DFT results

Sc$_4$Zn (I4/mmm) by r²SCAN => elastic constant (C11) 110 GPa, elastic constant (C12) 24.4 GPa, elastic constant (C13) 53.3 GPa, elastic constant (C33) 85.1 GPa, elastic constant (C44) 59.1 GPa, elastic constant (C66) 33.4 GPa
Br$_2$CuGaI$_2$ (C2) by r2SCAN+rVV10 shifted to the HSE06 gap => refractive index at long wavelengths 2.06, electronic permittivity 4.24, refractive index at 589 nm 2.15, birefringence at long wavelengths 0.060, birefringence at 589 nm 0.080, Abbe number 15
Rb2NaBAs2 (C2/m) by r2SCAN+rVV10 => mean Bader charge (Rb) 0.77 e, mean Bader charge (Na) 0.81 e, mean Bader charge (B) -0.23 e, mean Bader charge (As) -1.06 e
NiRhZn$_6$ (Fmmm) by r²SCAN => colour CIELAB (L*) 82, colour CIELAB (a*) 3, colour CIELAB (b*) 7, colour CIELAB (C*) 8
Ba$_2$CaN$_6$Re$_2$ (C2/m) by r²SCAN => quadrupole coupling size (Ca) 2.46 MHz, highest NQR line (Ca) 0.521 MHz, field gradient Vzz (Re) 41.3 ×10²¹ V/m², field gradient's asymmetry (Re) 0.34, quadrupole coupling size (Re) 1935 MHz, highest NQR line (Re) 568 MHz
AsCaPt$_3$ (P4/nmm) by r²SCAN => states at the Fermi level per eV per atom of its element (Ca 3d) 0.14, states at the Fermi level per eV per atom of its element (Pt 5d) 0.56, states at the Fermi level per eV per atom of its element (As 4s) 0.021, states at the Fermi level per eV per atom of its element (As 4p) 0.56
Al$_2$SZr$_4$ (C2/m) by r²SCAN => colour CIELAB (L*) 75, colour CIELAB (a*) 1, colour CIELAB (b*) 2, colour CIELAB (C*) 2
gamma-S (P2/c) by r2SCAN+rVV10 => formation energy 0.00 eV/atom [measured: S (monoclinic, P21/c): formation enthalpy 0.3 kJ/mol (relative to orthorhombic S)]
O$_3$PtSe (C2/m) by r2SCAN+rVV10 => formation energy -0.61 eV/atom
HfNaRbS$_3$ (C2/c) by r2SCAN+rVV10 => volume 26.5 Å³/atom
C$_2$CuO$_6$Tl$_2$ (P2$_1$/c) by r2SCAN+U => sizes of spin moments (with spin-orbit coupling, Cu) 0.69 μB
Ga$_4$Rh$_3$Sr$_2$Zn (P$\bar{4}$m2) by r²SCAN => volume 19.3 Å³/atom
Sr2VH6 (Fm-3m) by r²SCAN => mean Bader charge (Sr) 1.49 e, mean Bader charge (V) 1.10 e, mean Bader charge (H) -0.68 e
Co$_4$MnS$_8$ (C2/m) by r²SCAN => nearest neighbours (Co–S) 2.20 Å, nearest neighbours (Mn–S) 2.39 Å
GeLaY (I4/mmm) by r²SCAN => states at the Fermi level per eV per atom of its element (La 5d) 0.64, states at the Fermi level per eV per atom of its element (La 4f) 0.062, states at the Fermi level per eV per atom of its element (Y 4d) 0.81, states at the Fermi level per eV per atom of its element (Ge 4s) 0.007, states at the Fermi level per eV per atom of its element (Ge 4p) 0.13
Zr3Pt2In3 (P-62m) by r²SCAN => states at Fermi level with spin-orbit coupling 0.49 per eV per atom
Al$_4$Ba$_2$Si$_3$Zn (P$\bar{4}$m2) by r²SCAN => states at the Fermi level per eV per atom of its element (Ba 5d) 0.27, states at the Fermi level per eV per atom of its element (Zn 3d) 0.007, states at the Fermi level per eV per atom of its element (Al 3p) 0.21, states at the Fermi level per eV per atom of its element (Si 3p) 0.11
ordered La$_2$Sn$_{0.5}$Ge$_{0.5}$ (P2$_1$/m) by r²SCAN => log moment slope with log volume 3.29, hydrostatic bulk modulus 44.4 GPa
In$_2$Mg$_2$S$_5$ (P$\bar{3}$m1) by r2SCAN+rVV10 => mean Bader basin volume (Mg) 5.8 Å³, mean Bader basin volume (In) 18.4 Å³, mean Bader basin volume (S) 30.4 Å³
Br$_3$SbSrYb$_2$ (P4/mmm) by r2SCAN+rVV10 shifted to the HSE06 gap => computed onset above band gap 0.00 eV, onset of direct absorption at 10 per μm 1.77 eV, direct absorption at 589 nm 26 per μm, efficiency of an ideal solar cell 0.5 μm thick by direct absorption 28.7 %
IrMgPdSn (F$\bar{4}$3m) by r²SCAN => states at the Fermi level per eV per atom of its element (Ir 5d) 0.74, states at the Fermi level per eV per atom of its element (Pd 4d) 0.31, states at the Fermi level per eV per atom of its element (Sn 5s) 0.061, states at the Fermi level per eV per atom of its element (Sn 5p) 0.43
Ba5PbP2 (I4/mcm) by r2SCAN+rVV10 => volume 38.2 Å³/atom
NaO$_6$SbY$_2$ (R3) by r²SCAN => hole mass (in the ab plane) 8.8 m_e, hole mass (along c) 14 m_e
BrHOSn (C2/m) by r2SCAN+rVV10 => formation energy -1.08 eV/atom